First-principles data

With PBEsol ΔSCF on r2SCAN+rVV10 geometries, we obtain for a C atom (in a molecule with no bond to the surface; bonded to 2 H and 2 C; one of 2 alike) of intact adsorbed Ru(EtCp)2 on amorphous InGaZnO4 with a surface OH density of 6.9 nm⁻² (coverage 0.86 per nm²) (remark: not checked against measurements; one small patch, and a learned potential made the glass; the surface is metastable, as it has a lower form) a core-level C 1s binding-energy shift (relative to C bonded to 2 H and 2 C in gaseous Ru(EtCp)2) of -0.44 eV.
Calculations on a C atom (in C6H18HfN3; bonded to 3 H and N; one of 6 alike) of the adsorbed product of the step O-H* + Hf(NMe2)4 → O-Hf(NMe2)3* + HNMe2 on (0001) surface of 4H-SiC with every top-layer Si atom terminated by a single OH (coverage 1.02 per nm²) with r2SCAN ΔSCF on r2SCAN+rVV10 geometries (remark: not checked against measurements; an idealized termination; the product may have lower forms) yield a C 1s core-level shift with respect to C bound to 3 H and N in gas-phase Hf(NMe2)4 of -0.99 eV, an initial-state contribution to the C 1s core-level shift relative to C bonded to 3 H and N in gas-phase Hf(NMe2)4 of 0.04 eV and a final-state relaxation part of the C 1s chemical shift relative to C bonded to 3 H and one N in an isolated Hf(NMe2)4 molecule of -1.03 eV.
With PBEsol ΔSCF on r2SCAN+rVV10 geometries, we obtain for a C atom (bonded to 3 H and N; one of 2 alike) of intact adsorbed 1,3-dimethylimidazol-2-ylidene on amorphous HfO2 with 6.7 OH per nm² (coverage 0.84 per nm²) (remark: not checked against measurements; one small patch, and a learned potential made the glass) a core-level C 1s binding-energy shift (relative to C bonded to 3 H and N in gaseous IMe) of -0.87 eV.
With r2SCAN ΔSCF on r2SCAN+rVV10 geometries, we obtain for a C atom (in C4H4S; bonded to H and C, and to 3 Mo of the surface) of reacted thiophene (rearranged) on pristine molybdenum (110) substrate (coverage 0.89 per nm²) (remark: not checked against measurements; other products may be lower) a core-level C 1s binding-energy shift (relative to C bonded to H, C and S in gaseous thiophene, after adding the adsorbate-free surface's work function) of -2.29 eV, an initial-state part of the C 1s shift (relative to C bonded to H, C and S in gaseous thiophene, after adding the adsorbate-free surface's work function) of 0.98 eV and a final-state (screening) part of the C 1s shift (relative to C bonded to H, C and S in gaseous thiophene, after adding the adsorbate-free surface's work function) of -3.27 eV.
Calculations on a C atom (in C6H17HfN2; bonded to 3 H and N; 3.9 Å above the adsorbate-free surface's top heavy atom) of the adsorbed product of the step O-Hf(NEtMe)3* + H2 → O-HfH(NEtMe)2* + HNEtMe (earlier: Hf(NEtMe)4 binds at O-H and loses NEtMe as HNEtMe) on (101)-oriented α-cristobalite SiO2 with a single-silanol surface concentration of 4.9 × 10¹⁴ cm⁻² (coverage 0.61 per nm²) with HSE06 ΔSCF on r2SCAN+rVV10 geometries (remark: not checked against measurements; the product may have lower forms) yield a C 1s CLS (reference: C bound to 3 H and 1 N in gas-phase TEMAHf) of -0.06 eV.
With PBEsol ΔSCF on r2SCAN+rVV10 geometries, we obtain for a C atom (bonded to 2 H, O and C) of intact adsorbed EtOH on Ir(111)-(2×2) with 0.25 ML of O in fcc sites (coverage 0.98 per nm²) (remark: not checked against measurements) a core-level C 1s binding-energy shift (relative to C bonded to 2 H, O and C in gaseous EtOH, after adding the adsorbate-free surface's work function) of -0.63 eV.
With HSE06 ΔSCF on r2SCAN+rVV10 geometries, we obtain for a C atom (bonded to 3 H and C; one of 3 alike) of intact adsorbed AlEt3 on β-Si3N4(0001) surface with 6.0 NH2 and 6.0 NH groups per nm² (coverage 0.67 per nm²) (remark: not checked against measurements) a C 1s XPS chemical shift vs. C bonded to 3 H and one C in gaseous triethylaluminium of -2.08 eV.
Calculations on a C atom (in C3H9Si; bonded to 3 H and Si, and to W of the surface; one of 2 alike) of the adsorbed product of the step SiMe3(NMe2) → SiMe3* + NMe2* on pristine tungsten (110) substrate (coverage 0.88 per nm²) with RPBE ΔSCF on r2SCAN+rVV10 geometries (remark: not checked against measurements; the product may have lower forms) yield a C 1s core-level shift vs. C bound to 3 H and Si in gas-phase DMATMS after adding the work function of the adsorbate-free surface of -1.00 eV.